Calculated properties

We ran r2SCAN meta-GGA on Zr4GeSb [P4/mcc, no. 124] and found that its density of states at the Fermi level with spin-orbit coupling is 0.39 per eV per atom.
When LaCu2Au4 [I4/mmm] is calculated with r2SCAN meta-GGA, the intraband plasma frequency is 4.49 eV, the Fermi-surface rms average of v_F is 5.06 ×10⁵ m/s, the figure of merit ρ_0λ is 13.8 ×10⁻¹⁶ Ω m², the lowest plasma frequency ω_p is 4.37 eV, the highest plasma frequency ω_p in any direction is 4.55 eV and the best-axis ρλ is 12.6 ×10⁻¹⁶ Ω m².
When CrFe2Ni [Cmm2, no. 35] is calculated with r2SCAN meta-GGA, the unscreened Drude plasma energy is 4.78 eV, the lowest bare plasma energy over all polarisations is 3.85 eV, the lowest-energy plasmon is 12.42 eV, the plasmonic quality factor −ε_1/ε_2 at 633 nm is 0.16, the percentage of solar radiation absorbed by an opaque slab is 35 % and the luminous transmittance of a 10 nm thick film is 15 %.
When CaCuAu3 [I4mm, no. 107] is calculated with r2SCAN meta-GGA, the mean interband ε″ (800–2500 nm) is 36.
We ran r2SCAN meta-GGA on CaMg5Au2 [Immm, no. 71] and found that its N_3d(E_F) of Ca in states/(eV·Ca atom) is 0.58 and its N_5d(E_F) of Au in states/(eV·Au atom) is 0.040.
We ran r2SCAN meta-GGA on Fe5Zn2Ga [I4/mmm, no. 139] and found that its shortest Fe–Fe distance is 2.53 Å, its closest Fe–Ga contact distance is 2.53 Å and its shortest Zn–Zn distance is 2.53 Å.
When ZrSnO4 [Cmmm, no. 65] is calculated with r2SCAN shifted to the HSE06 gap, the a-axis refractive index at 589 nm is 1.98, the refractive index along the b axis at 589 nm is 2.00 and the n_c(589 nm) is 2.10.
When FeCo2Ge2 [Pmma, no. 51] is calculated with r2SCAN meta-GGA, the occupation n_3d per Fe atom is 6.7, the occupied Fe 3d band center relative to the Fermi level is -3.00 eV, the occupation n_3d per Co atom is 8.0, the occupied Co 3d band center relative to the Fermi level is -2.13 eV, the occupation n_4s per Ge atom is 1.5 and the occupied Ge 4s band center relative to the Fermi level is -9.50 eV.
When Ag5Zn4Sn [P4/mmm, no. 123] is calculated with r2SCAN meta-GGA, the ΔE_f is 0.0 eV atom⁻¹.
When NiP2TeO9 [Pnma, no. 62] is calculated with r2SCAN+U, the Ni spin moment magnitude (with SOC) is 1.72 μB.
When the 119Sn nuclear gamma resonance (NGR) spectrum of Cu2AuSn4 [R-3m, no. 166] is calculated with r2SCAN meta-GGA, the mean isomer shift δ with respect to CaSnO3 or SnO2 is 2.30 mm/s.
We ran r2SCAN+rVV10 on Tl2Pb2Te3 [C2/m] and found that its occupation n_5s per Te atom is 1.7, its centre of gravity of the occupied Te 5s states with respect to the top of the valence band is -10.64 eV, its occupation n_5p per Te atom is 4.4 and its centre of gravity of the occupied Te 5p states with respect to the top of the valence band is -1.95 eV.